Computed values

formula  case  functional  remark  result
amorphous SiO₂ surface with an OH density of 4.1 nm⁻²  reaction [C4H11O2Si]* + Ru(tmm)(CO)3 → [C4H11O2Si]Ru(tmm)(CO)2* + CO (Ru(tmm)(CO)3 = tricarbonyl(trimethylenemethane)ruthenium) at a full inhibitor layer of butyltrihydroxysilane (bound by Si(nBu)(OH)3 + H* → SiC4H11O2* + H2O; 2.8 per nm²), 1.45 nm² cell, gas at 10 Pa  transition-state theory on ωB97M-V//r2SCAN+rVV10  not checked against measurements; an unconfirmed saddle; one patch of a glass that a learned potential made; the slab has a lower form; with estimated vibrations  Arrhenius activation energy of the reaction from the adsorbed state at 250 °C 1.54 eV; log10 of the first-order rate constant for reaction of the adsorbed species, in s⁻¹, at 250 °C -2.9; log10 kr (reverse reaction, kr in s⁻¹) at 250 °C 7.7; log10 of the probability of reaction per gas-surface collision at 250 °C -14.2
amorphous Si₃N₄, surface groups: 4.3 NH₂/nm² + 4.3 NH/nm²  reaction [C7H5O2]* + Ru(tmm)(CO)3 → [C7H5O2]Ru(tmm)(CO)2* + CO (Ru(tmm)(CO)3 = tricarbonyl(trimethylenemethane)ruthenium) at a full inhibitor layer of benzoic acid (bound by PhCOOH + NH2* → C7H5O2* + NH3; 4.3 per nm²), less one molecule per cell,, 1.16 nm² cell, gas at 10 Pa  transition-state theory on optB88-vdW//r2SCAN+rVV10  not checked against measurements; its edge-sharing tetrahedra may be unusually reactive; one patch of a glass that a learned potential made; the slab has a lower form; with estimated vibrations  Arrhenius activation energy of the reaction from the adsorbed state at 250 °C 1.79 eV; log10 of the first-order rate constant for reaction of the adsorbed species, in s⁻¹, at 250 °C -3.8; log10 kr (reverse reaction, kr in s⁻¹) at 250 °C 11.7; log10 of the probability of reaction per gas-surface collision at 250 °C -15.2
clean (110) facet of W  reaction MoCl5 → MoCl4* + Cl* at a full inhibitor layer of 1-hexyne (bound by BuCCH → C6H9* + ½ H2; 5.4 per nm²), less one molecule per cell,, 1.48 nm² cell, gas at 10 Pa  transition-state theory on rev-vdW-DF2//r2SCAN+rVV10  not checked against measurements; an unconfirmed saddle; other bonds change too; the adsorbed precursor is ionized, so this holds only at about one per cell; the inhibitors move aside, over an unknown barrier; the top may be a constrained point on the way into the layer; with estimated vibrations  Arrhenius activation energy of the reaction from the adsorbed state at 400 °C 0.18 eV; log10 of the first-order rate constant for reaction of the adsorbed species, in s⁻¹, at 400 °C 10.1; log10 of the site-normalized forward reaction rate in s⁻¹ at 400 °C, treating the reaction as irreversible 1.6
bare Ru(0001)  reaction Ru(dmbd)(CO)3 → Ru(dmbd)(CO)2* + CO* (Ru(dmbd)(CO)3 = tricarbonyl(2,3-dimethylbutadiene)ruthenium) at a full inhibitor layer of pyridine (bound by pyridine → pyridine*; 2.5 per nm²), less one molecule per cell,, 1.57 nm² cell, gas at 10 Pa  transition-state theory on rev-vdW-DF2//r2SCAN+rVV10  not checked against measurements; an unconfirmed saddle; with estimated vibrations  Arrhenius activation energy of the reaction from the adsorbed state at 250 °C 0.07 eV; log10 of the first-order rate constant for reaction of the adsorbed species, in s⁻¹, at 250 °C 12.4; log10 kr (reverse reaction, kr in s⁻¹) at 250 °C 7.3; log10 of the probability of reaction per gas-surface collision at 250 °C 0.0
amorphous HfO₂ surface with an OH density of 6.7 nm⁻²  reaction MoOF4 → MoOF3* + F*, 1.19 nm² cell, gas at 10 Pa  transition-state theory on HSE06-D3(BJ)//r2SCAN+rVV10  r2SCAN+rVV10 missed its lab check on sticking probabilities; a higher saddle may lie on the way; includes a rearrangement of the surface; one patch of a glass that a learned potential made; other bonds change too; the adsorbed molecule has a nearly broken bond  Arrhenius activation energy of the reaction from the adsorbed state at 250 °C 0.78 eV; log10 of the first-order rate constant for reaction of the adsorbed species, in s⁻¹, at 250 °C 6.3; log10 of the site-normalized forward reaction rate in s⁻¹ at 250 °C, treating the reaction as irreversible 4.2
amorphous Al₂O₃ surface with an OH density of 7.2 nm⁻²  reaction Mo(cht)(CO)3 → Mo(cht)(CO)2* + CO (Mo(cht)(CO)3 = tricarbonyl(cycloheptatriene)molybdenum) at a full inhibitor layer of acetylacetone (enol) (bound by Hacac + OH* → C5H7O2* + H2O; 3.6 per nm²), less one molecule per cell,, 1.11 nm² cell, gas at 10 Pa  transition-state theory on HSE06-D3(BJ)//r2SCAN+rVV10  not checked against measurements; a lower path may exist; an unconfirmed saddle; one patch of a glass that a learned potential made; the slab has a lower form; with estimated vibrations  Arrhenius activation energy of the reaction from the adsorbed state at 250 °C 2.91 eV; log10 of the first-order rate constant for reaction of the adsorbed species, in s⁻¹, at 250 °C -16.2; log10 kr (reverse reaction, kr in s⁻¹) at 250 °C 9.5; log10 of the probability of reaction per gas-surface collision at 250 °C -28.1